Simulation summary

compound	symmetry	system	functional	remark	CQ(⁵⁵Mn) [MHz]	asymmetry of the EFG tensor
wurtzite GaN	P63mc	Be on Ga's site next to Mn on Ga's site, charge +1, spin 1, about Cs symmetry, nucleus: Mn with 4 N at 1.72 to 1.84 Å, part of the defect and with the most spin	HSE06 hybrid DFT	not checked against measurements	-17.0	0.11